Computed values

formula; theory; remark; ρ [g/cm3]; CN_avg; average bond length [angstrom]; formation energy per atom (E_form) [eV atom⁻¹]
amorphous Fe0.55Co0.13Al0.12B0.2; r2SCAN; a learned potential made the glass; 6.794; 12.2; 2.477; -0.0374